DFT results

Calculations on a C atom (bonded to H and 2 C; C-C 1.36 to 1.44 Å; one of 2 alike) of intact adsorbed MgCp2 on dried amorphous SiO2, with strained, exposed Si and 1.4 free OH per nm² (coverage 0.69 per nm²) with PBEsol ΔSCF on r²SCAN+rVV10 geometries (remark: its lab check passed, but had no case like this; one small patch, and a learned potential made the glass; the surface is metastable, as it has a lower form; partly dissociated, with a bond stretched by over 18%; at best metastable, as a reacted form is lower) yield a C 1s binding energy (referenced to the vacuum level of the adsorbate-free surface, calibrated to one measured line) of 290.75 eV. Calculations on a short-circuited Ir(001)/KNbO$_{3}$(001)/Ir(001) capacitor with a tetragonal P4mm film (film 16 cation planes thick, NbO$_{2}$/KO terminations (bottom/top), fcc Ir strained to the film, abrupt interfaces and a single domain, P pointing up, reached by spontaneous polarization reversal from down, plane 1 next to the bottom interface) with r²SCAN+rVV10 (remark: not checked against measurements) yield an out-of-plane polar cation–anion displacement in cation layer 13 of 0.15 angstrom, an out-of-plane polar cation–anion displacement in cation layer 14 of 0.07 angstrom, an out-of-plane polar cation–anion displacement in cation layer 15 of 0.18 angstrom and an out-of-plane polar cation–anion displacement in cation layer 16 of -0.25 angstrom. With PBEsol on rescaled r²SCAN geometries, we obtain for a free-standing 1.13 nm thick (110) film of MoSi2 (I4/mmm) (5 atomic layers, with 5.6 Cl atoms/nm² adsorbed in an ordered layer on the top face) (remark: not checked against measurements) an adsorption energy per Cl atom relative to ½ Cl$_{2}$ (negative = bound, no ZPE) of -2.00 eV. With r2SCAN meta-GGA, we obtain for one oxygen atom introduced into the amorphous Ti$_{60}$Ni$_{40}$ structure (in one cell, at the highest saddle of the easiest endless path, with nearby atoms Ti 1.90, Ni 1.97, Ti 1.99, Ti 2.07 Å away) (remark: a learned potential made the glass) an atoms-in-molecules (AIM) net charge on the O atom of -1.30 e, an approximate partial volume of O of 9.8 Å^3, a ΔM$_{cell}$ on adding O of -0.58 μB and a displacement of the most displaced host atom (Ni) of 0.43 angstrom. With rev-vdW-DF2, we obtain for the band of the Mo-O stretch of O bonded to Ga and Mo (the higher in wavenumber of 2 such; one mode per cell) at the reacting site after the step O-MoO2Cl* + H2O → O-MoO2(OH)* + HCl (earlier: MoO2Cl2 binds at O-H and loses Cl as HCl) on a-InGaZnO$_{4}$ with 6.9 surface OH sites per nm² (1.2 nm² supercell) (remark: not checked against measurements; one small patch, and a learned potential made the glass; the product may have lower forms) a per-cell infrared absorption intensity for light polarized normal to the surface of 81 km/mol. Calculations on interstitial molybdenum in ordered AlSb$_{0.125}$As$_{0.875}$ (F-43m, cubic) (ordered alloy) with HSE06 hybrid DFT (remark: a lower state may be missing; less sure for a partly filled d or f shell; a charge may not be stable; this method missed its lab check) yield a (2+/1+) double donor level above the valence band of 0.24 eV and a (2+/1+) double donor level below the conduction band of 1.42 eV. Calculations on the gas-phase ligand exchange Ru(acac)3 + BH3 → RuH(acac)2 + BH2OC(CH3)(CHC(CH3)(O)) (acac: acetylacetonate) with ωB97X-D3(BJ) yield a Ru–O bond distance (reacting bond, first reactant) of 2.00 angstrom, a MBO(Ru–O) for the reacting bond in the first reactant of 1.09, a q$_{Hirshfeld}$(Ru) in the first reactant of 0.57 e, a length of the reacting B–H bond in the second reactant of 1.20 angstrom, a MBO(B–H) for the reacting bond in the second reactant of 0.98 and a Hirshfeld charge at the B center of the second reactant of 0.18 e. Calculations on Pb-substituted rutile TiO$_{2}$ with interstitial hydrogen (16-f.u. supercell, 1 Pb_Ti, 2 H_i) (stress-free P1 cell, most stable atomic arrangement found, axes from the ideal rutile unit cell (a ≤ b)) with DFT-LDA (remark: the same calculation in r2SCAN+rVV10 missed its lab check; the rutile cell can't hold a distortion that may lower it; the gap is narrow, which makes responses unsure; undoped rutile TiO2 comes out much too soft) yield a relative contribution of the soft mode to the lattice dielectric constant along a of 0.12, a ratio of the soft-mode dielectric strength to the ionic permittivity along b of 0.12 and a soft-mode fraction of the ionic dielectric constant along c of 0.21.